Formula; Space group; Case; experiment; Theory; Result
lithium gallium oxide; I4̄2d; -; LiGaO2 (phase not stated): density = 4187 kg/m³ (single crystal, orthorhombic 2mm); r2SCAN; "density 4.21 g/cm³; energy above competing phases 17 meV/atom; cohesive energy 4.72 eV/atom"
AlHS; R3m; -; -; HSE06+D3; calculated band gap 3.9 eV
CaRu₂O₆; P3̄1m; -; -; r2SCAN; "share of the positive part of the expansion at 300 K that modes with a negative Grüneisen parameter cancel, by r2SCAN 6 %; mean linear thermal expansion at 300 K in the full quasi-harmonic approximation by r2SCAN 6.7 10⁻⁶/K"
CrRhMoO₆; P4₂nm; -; -; r2SCAN+U; energy of formation -1.8 eV/atom
SmNi2P2; I4/mmm; (103) surface, no spin; -; r2SCAN; work function 3.8 eV
LuCuO₂; R3̄m; -; -; r2SCAN; mean screening shift of O 1s 1.52 eV
Tl₂PbVO₄; P2₁/m; temperature: 300; -; Boltzmann equation in the hybrid HSE06; "mean width of the phonons, as a share of their frequency, at 300 K by the Boltzmann equation in HSE06 7.67 %; share of the lattice thermal conductivity that is tunnelling between modes at 300 K by the Boltzmann equation in HSE06 31.08 %"
Cd₂Te₃O₈; P1; -; -; AMSET without the carriers' screening of phonons (r2SCAN's bands fitted to HSE06's, with spin-orbit coupling); "mobility of electrons at 900 K by AMSET 1 cm²/(V s); peak power factor with electrons at 900 K by AMSET 1.6 μW/(cm K²); Seebeck coefficient with 10¹⁹ electrons per cm³ at 900 K by AMSET -537 μV/K; peak figure of merit with electrons at 900 K for an assumed lattice 0.13; mobility of electrons at 900 K by AMSET along the second-best axis 0.0 cm²/(V s); rate at which polar phonons scatter electrons in the pure crystal at 900 K 1360.2 per ps"
InGeSe; P3̄m1; -; -; HSE06+D3; calculated band gap 1.0 eV
Sc₃ZrC₃O; Pm3̄m; -; -; r2SCAN; resistivity at 300 K of a square wire 8 nm wide in r2SCAN 32.8 μΩ cm
TiWRe2; R-3m; -; -; PBEsol; volume 15 Å³/atom
tellurium disulfide; R3̄m; -; -; r2SCAN+D4; net moment 0.0 μB/atom
WMoTeSe₃; Pmn2₁; temperature: 300; -; r2SCAN+rVV10; "lattice thermal conductivity in its best direction at 300 K by the Boltzmann equation in r2SCAN 36.94 W/(m K); mean lattice thermal conductivity with one isotope of each element at 300 K by the Boltzmann equation in r2SCAN 24.14 W/(m K); share of the heat-carrying phonons' scattering that is by four-phonon collisions at 300 K by the Boltzmann equation in r2SCAN 2.0 %; free path beyond which half of the heat is carried at 300 K by the Boltzmann equation in r2SCAN 153.3 nm; lattice thermal conductivity along a at 300 K by the Boltzmann equation in r2SCAN 36.94 W/(m K); lattice thermal conductivity along b at 300 K by the Boltzmann equation in r2SCAN 29.77 W/(m K)"
K₃As₄OBr₂Cl₄F₇; P1; -; -; HSEsol; net moment 0.0 μB/atom
TaGeAs; Pnma; -; -; r2SCAN; net moment 0.0 μB/atom
CuBe₂; Fd3̄m; spin-orbit: if heavy; -; anisotropic Eliashberg theory in r2SCAN; superconducting temperature by anisotropic Eliashberg theory in r2SCAN, with any correction for spin-orbit coupling 0.0 K